{"compound": "monoclinic Ga₃CrTe₆", "space_group": "P2₁/m, monoclinic", "method": "HSE06+D3", "formation energy per atom [eV atom⁻¹]": -0.41}
{"compound": "orthorhombic Sr₄ON₂", "space_group": "Cmc2₁, orthorhombic", "method": "r²SCAN+rVV10", "formation energy per atom [eV atom⁻¹]": -1.33}
{"compound": "rhombohedral BaY₂TiO₆", "space_group": "R3, rhombohedral", "method": "r²SCAN", "formation energy per atom [eV atom⁻¹]": -3.52}
{"compound": "AuGaZrO4", "space_group": "C2/c", "method": "r²SCAN", "formation energy per atom [eV atom⁻¹]": -2.28}
{"compound": "Y4CoSi2", "space_group": "P21", "method": "r²SCAN", "formation energy per atom [eV atom⁻¹]": -0.59}
{"compound": "tetragonal Mn(NH₂)₂", "space_group": "P4₂/nmc, tetragonal", "method": "r²SCAN+U+rVV10", "formation energy per atom [eV atom⁻¹]": -0.40}
{"compound": "monoclinic NiVF₄", "space_group": "P2₁/c, monoclinic", "method": "r²SCAN+U", "formation energy per atom [eV atom⁻¹]": -2.65}
{"compound": "triclinic LaSi₃As₅", "space_group": "P1, triclinic", "method": "r²SCAN+rVV10", "formation energy per atom [eV atom⁻¹]": -0.38}
{"compound": "orthorhombic TaFeSi", "space_group": "Pnma, orthorhombic", "method": "r²SCAN", "formation energy per atom [eV atom⁻¹]": -0.53}
{"compound": "monoclinic Na₂MnP₅O₁₅", "space_group": "P2₁/m, monoclinic", "method": "r²SCAN+U", "formation energy per atom [eV atom⁻¹]": -2.42}
{"compound": "orthorhombic YMo₂N₅", "space_group": "Cmce, orthorhombic", "method": "r²SCAN", "formation energy per atom [eV atom⁻¹]": -0.93}
{"compound": "hexagonal MgNiFeSnSe₄", "space_group": "P6₃mc, hexagonal", "method": "HSE06+D3", "formation energy per atom [eV atom⁻¹]": -0.80}